Calculations on K2Pt2B (Fd-3m) (wavelength: 633, thickness: 10) with PBEsol, for the best-conducting or the mean polarisation (remark: above a zero of ε1 at 0.61 eV that is too damped to count) yield a lowest plasmon energy ħω_p (highest-conductivity or averaged polarization) of 8.55 eV.
Calculations on YBiTe (P4/nmm) with r2SCAN+rVV10, for the best-conducting or the mean polarisation yield a lowest plasmon energy ħω_p (highest-conductivity or averaged polarization) of 15.94 eV.
With r2SCAN+rVV10, for the best-conducting or the mean polarisation, we obtain for Na2Hg3PbBi4 (P4/mmm) a lowest plasmon energy ħω_p (highest-conductivity or averaged polarization) of 11.09 eV.
Calculations on CaPt2Ga2 (I4/mmm) with r2SCAN, for the best-conducting or the mean polarisation yield a lowest plasmon energy ħω_p (highest-conductivity or averaged polarization) of 13.21 eV.
With r2SCAN, for the best-conducting or the mean polarisation, we obtain for K2Cd3Tl (R-3m) a lowest plasmon energy ħω_p (highest-conductivity or averaged polarization) of 7.65 eV.
With r2SCAN+rVV10, for the best-conducting or the mean polarisation, we obtain for LuTe3 (Cmcm) a lowest plasmon energy ħω_p (highest-conductivity or averaged polarization) of 16.97 eV.
Calculations on BaSrNb2O6 (Fm-3m) with r2SCAN, for the best-conducting or the mean polarisation yield a lowest plasmon energy ħω_p (highest-conductivity or averaged polarization) of 2.18 eV.
Calculations on Cu3Te2Se (Pmmn) with r2SCAN+rVV10, for the best-conducting or the mean polarisation yield a lowest plasmon energy ħω_p (highest-conductivity or averaged polarization) of 2.06 eV.
Calculations on Nb2Se (C2/m) with r2SCAN, for the best-conducting or the mean polarisation yield a lowest plasmon energy ħω_p (highest-conductivity or averaged polarization) of 21.85 eV.
Calculations on Y4CI5 (C2/m) with r2SCAN+rVV10, for the best-conducting or the mean polarisation yield a lowest plasmon energy ħω_p (highest-conductivity or averaged polarization) of 0.85 eV.
With r2SCAN+rVV10, for the best-conducting or the mean polarisation, we obtain for SrHg6Te (Cmcm) (wavelength: 633, thickness: 10) a lowest plasmon energy ħω_p (highest-conductivity or averaged polarization) of 10.18 eV.
With r2SCAN+rVV10, for the best-conducting or the mean polarisation, we obtain for Pt3CuBi8 (R-3) a lowest plasmon energy ħω_p (highest-conductivity or averaged polarization) of 14.63 eV.
With PBE, for the best-conducting or the mean polarisation, we obtain for KBaAg (Cmcm) (wavelength: 530, thickness: 10) a lowest plasmon energy ħω_p (highest-conductivity or averaged polarization) of 3.85 eV.
With r2SCAN, for the best-conducting or the mean polarisation, we obtain for Sc2TcAu (Fm-3m) (wavelength: 633, thickness: 10) a lowest plasmon energy ħω_p (highest-conductivity or averaged polarization) of 7.71 eV.
With r2SCAN, for the best-conducting or the mean polarisation, we obtain for SrPdCd2 (Cmcm) a lowest plasmon energy ħω_p (highest-conductivity or averaged polarization) of 8.18 eV.
With PBEsol, for the best-conducting or the mean polarisation, we obtain for Na2Pt2B (P4/mbm) (wavelength: 633, thickness: 10) a lowest plasmon energy ħω_p (highest-conductivity or averaged polarization) of 1.03 eV.
With r2SCAN+rVV10, for the best-conducting or the mean polarisation, we obtain for K2TlTe6 (Imm2) (remark: above a zero of ε1 at 0.91 eV that is too damped to count) a lowest plasmon energy ħω_p (highest-conductivity or averaged polarization) of 12.19 eV.
Calculations on YNiSn (P-62m) with r2SCAN, for the best-conducting or the mean polarisation yield a lowest plasmon energy ħω_p (highest-conductivity or averaged polarization) of 14.37 eV.
With r2SCAN+rVV10, for the best-conducting or the mean polarisation, we obtain for LiBi (P4/mmm) a lowest plasmon energy ħω_p (highest-conductivity or averaged polarization) of 4.04 eV.
Calculations on LiMg4Au5Ge5 (I-4) (wavelength: 633, thickness: 10) with PBEsol, for the best-conducting or the mean polarisation yield a lowest plasmon energy ħω_p (highest-conductivity or averaged polarization) of 2.33 eV.
Calculations on ReOBr2 (C2/m) with r2SCAN, for the best-conducting or the mean polarisation yield a lowest plasmon energy ħω_p (highest-conductivity or averaged polarization) of 4.39 eV.
With r2SCAN+rVV10, for the best-conducting or the mean polarisation, we obtain for SrSb4 (Im-3m) a lowest plasmon energy ħω_p (highest-conductivity or averaged polarization) of 4.38 eV.
With r2SCAN, for the best-conducting or the mean polarisation, we obtain for h-ZrRuP a lowest plasmon energy ħω_p (highest-conductivity or averaged polarization) of 20.88 eV.
With r2SCAN, for the best-conducting or the mean polarisation, we obtain for Li2CuSi2 (I4_1/amd) (wavelength: 633, thickness: 10) a lowest plasmon energy ħω_p (highest-conductivity or averaged polarization) of 16.07 eV.